DFT results

When Cu2InBSe4 (I-4) is calculated with r2SCAN + SOC, the valence-band split-off energy is 0.15 eV, the SOC-induced valence-band spin splitting is 0.00 meV, the valence-band spin-splitting coefficient α is 0.09 eV Å and the spin splitting ΔCB is 0.00 meV. We ran r2SCAN + SOC on Y2PoS2 (P-3m1) and found that its valence-band split-off energy is 1.74 eV, its SOC-induced valence-band spin splitting is 0.00 meV, its valence-band spin-splitting coefficient α is 0.00 eV Å, its spin splitting ΔCB is 0.00 meV and its spin-splitting strength α in the conduction band is 0.00 eV Å. When LiCu2PSe4 (I-42m) is calculated with r2SCAN + SOC, the valence-band split-off energy is 0.13 eV, the SOC-induced valence-band spin splitting is 0.00 meV, the valence-band spin-splitting coefficient α is 0.08 eV Å, the spin splitting ΔCB is 0.00 meV and the spin-splitting strength α in the conduction band is 0.05 eV Å. We ran r2SCAN + SOC on Ga4SnSb2Te (I-42m) and found that its valence-band split-off energy is 0.67 eV, its SOC-induced valence-band spin splitting is 0.00 meV, its spin splitting ΔCB is 0.00 meV and its spin-splitting strength α in the conduction band is 0.10 eV Å. When LaNiSb (F-43m) is calculated with r2SCAN + SOC, the valence-band split-off energy is 0.12 eV, the SOC-induced valence-band spin splitting is 0.00 meV and the spin splitting ΔCB is 3 meV. We ran r2SCAN + SOC on Mg2SBr2 (P-3m1) and found that its valence-band split-off energy is 0.20 eV, its SOC-induced valence-band spin splitting is 0.00 meV, its valence-band spin-splitting coefficient α is 0.00 eV Å, its spin splitting ΔCB is 0.00 meV and its spin-splitting strength α in the conduction band is 0.00 eV Å. When Ca3LaAs3 (P213) is calculated with r2SCAN + SOC, the valence-band split-off energy is 0.23 eV, the SOC-induced valence-band spin splitting is 0.00 meV and the spin splitting ΔCB is 0.00 meV. When ordered In0.5Al0.5P (I-42d) is calculated with r2SCAN + SOC, the valence-band split-off energy is 0.078 eV, the SOC-induced valence-band spin splitting is 0.00 meV, the spin splitting ΔCB is 1 meV and the spin-splitting strength α in the conduction band is 0.11 eV Å. When MgTiPt2Sb2 (I-42d) is calculated with r2SCAN + SOC, the valence-band split-off energy is 0.49 eV, the SOC-induced valence-band spin splitting is 32 meV, the valence-band spin-splitting coefficient α is 0.38 eV Å and the spin splitting ΔCB is 0.00 meV. When CdZnSe2 (Cm) is calculated with r2SCAN + SOC, the valence-band split-off energy is 0.36 eV, the SOC-induced valence-band spin splitting is 0.00 meV, the valence-band spin-splitting coefficient α is 0.05 eV Å and the spin splitting ΔCB is 0.00 meV. When Na8TiAs4 (Fd-3m) is calculated with r2SCAN + SOC, the valence-band split-off energy is 0.12 eV, the SOC-induced valence-band spin splitting is 0.00 meV, the valence-band spin-splitting coefficient α is 0.00 eV Å, the spin splitting ΔCB is 0.00 meV and the spin-splitting strength α in the conduction band is 0.00 eV Å. When LiAlSi (F-43m) is calculated with r2SCAN + SOC, the valence-band split-off energy is 0.037 eV, the SOC-induced valence-band spin splitting is 0.00 meV and the spin splitting ΔCB is 0.00 meV. When ordered LiAlSe0.5S1.5 (C2) is calculated with r2SCAN + SOC, the valence-band split-off energy is 0.18 eV, the SOC-induced valence-band spin splitting is 0.00 meV, the valence-band spin-splitting coefficient α is 0.10 eV Å and the spin splitting ΔCB is 0.00 meV. When elpasolite dipotassium sodium aluminum hexafluoride is calculated with r2SCAN + SOC, the valence-band split-off energy is 0.032 eV, the SOC-induced valence-band spin splitting is 0.00 meV, the valence-band spin-splitting coefficient α is 0.00 eV Å, the spin splitting ΔCB is 0.00 meV and the spin-splitting strength α in the conduction band is 0.00 eV Å. We ran r2SCAN + SOC on ScRhF6 (R-3) and found that its valence-band split-off energy is 0.24 eV, its SOC-induced valence-band spin splitting is 0.00 meV, its valence-band spin-splitting coefficient α is 0.00 eV Å, its spin splitting ΔCB is 0.00 meV and its spin-splitting strength α in the conduction band is 0.00 eV Å. We ran r2SCAN + SOC on CsNa2PSe4 (I-42m) and found that its valence-band split-off energy is 0.20 eV, its SOC-induced valence-band spin splitting is 0.00 meV, its valence-band spin-splitting coefficient α is 0.07 eV Å and its spin splitting ΔCB is 0.00 meV. We ran r2SCAN + SOC on half-Heusler lithium zinc arsenide (F-43m) and found that its valence-band split-off energy is 0.28 eV, its SOC-induced valence-band spin splitting is 0.00 meV and its spin splitting ΔCB is 0.00 meV. When Rb2PdBr3Cl (Amm2) is calculated with r2SCAN + SOC, the valence-band split-off energy is 0.28 eV, the SOC-induced valence-band spin splitting is 0.00 meV, the valence-band spin-splitting coefficient α is 0.05 eV Å and the spin splitting ΔCB is 0.00 meV. We ran r2SCAN + SOC on Ca2MgSe3 (Immm) and found that its valence-band split-off energy is 0.40 eV, its SOC-induced valence-band spin splitting is 0.00 meV, its valence-band spin-splitting coefficient α is 0.00 eV Å, its spin splitting ΔCB is 0.00 meV and its spin-splitting strength α in the conduction band is 0.00 eV Å. We ran r2SCAN + SOC on chalcopyrite zinc tin diarsenide and found that its valence-band split-off energy is 0.31 eV, its SOC-induced valence-band spin splitting is 0.00 meV, its spin splitting ΔCB is 0.00 meV and its spin-splitting strength α in the conduction band is 0.18 eV Å. We ran r2SCAN + SOC on Sr2ZnSb2 (Cmc21) and found that its valence-band split-off energy is 0.55 eV, its SOC-induced valence-band spin splitting is 14 meV, its valence-band spin-splitting coefficient α is 0.45 eV Å, its spin splitting ΔCB is 0.00 meV and its spin-splitting strength α in the conduction band is 0.25 eV Å. We ran r2SCAN + SOC on Lu(BH4)3 (Fm-3c) and found that its valence-band split-off energy is 0.024 eV, its SOC-induced valence-band spin splitting is 0.00 meV, its valence-band spin-splitting coefficient α is 0.00 eV Å, its split-off gap in the conduction band is 0.14 eV and its spin splitting ΔCB is 0.00 meV. We ran r2SCAN + SOC on ordered InAs0.25P0.75 (Amm2) and found that its valence-band split-off energy is 0.17 eV, its SOC-induced valence-band spin splitting is 0.00 meV and its spin splitting ΔCB is 0.00 meV. When HfAuIn (F-43m) is calculated with r2SCAN + SOC, the valence-band split-off energy is 0.46 eV, the SOC-induced valence-band spin splitting is 43 meV and the spin splitting ΔCB is 0.00 meV. When cubic calcium titanium oxide is calculated with r2SCAN + SOC, the valence-band split-off energy is 0.019 eV, the SOC-induced valence-band spin splitting is 0.00 meV, the valence-band spin-splitting coefficient α is 0.00 eV Å, the split-off gap in the conduction band is 0.028 eV and the spin splitting ΔCB is 0.00 meV. We ran r2SCAN + SOC on Rb2SiBr6 (Fm-3m) and found that its valence-band split-off energy is 0.31 eV, its SOC-induced valence-band spin splitting is 0.00 meV, its valence-band spin-splitting coefficient α is 0.00 eV Å, its spin splitting ΔCB is 0.00 meV and its spin-splitting strength α in the conduction band is 0.00 eV Å. When Zn3BeSe4 (P-43m) is calculated with r2SCAN + SOC, the valence-band split-off energy is 0.38 eV, the SOC-induced valence-band spin splitting is 0.00 meV and the spin splitting ΔCB is 0.00 meV. When ordered Mg0.25Zn0.75S (Pm) is calculated with r2SCAN + SOC, the valence-band split-off energy is 0.060 eV, the SOC-induced valence-band spin splitting is 0.00 meV and the spin splitting ΔCB is 0.00 meV. We ran r2SCAN + SOC on zinc aluminum selenide (I-42m) and found that its valence-band split-off energy is 0.35 eV, its SOC-induced valence-band spin splitting is 0.00 meV, its spin splitting ΔCB is 0.00 meV and its spin-splitting strength α in the conduction band is 0.05 eV Å. We ran r2SCAN + SOC on inverse perovskite Sr3GeO (Pnma) and found that its valence-band split-off energy is 0.14 eV, its SOC-induced valence-band spin splitting is 0.00 meV, its valence-band spin-splitting coefficient α is 0.00 eV Å, its spin splitting ΔCB is 0.00 meV and its spin-splitting strength α in the conduction band is 0.00 eV Å. We ran r2SCAN + SOC on zinc selenogallate (P-42m) and found that its valence-band split-off energy is 0.37 eV, its SOC-induced valence-band spin splitting is 0.00 meV, its valence-band spin-splitting coefficient α is 0.05 eV Å, its spin splitting ΔCB is 0.00 meV and its spin-splitting strength α in the conduction band is 0.07 eV Å. When MgAgAs-type hafnium nickel stannide is calculated with r2SCAN + SOC, the valence-band split-off energy is 0.10 eV, the SOC-induced valence-band spin splitting is 0.00 meV and the spin splitting ΔCB is 0.00 meV.